First-principles data

## ZrRuAl2 in F-43m
r²SCAN results
bulk elastic modulus: 160 GPa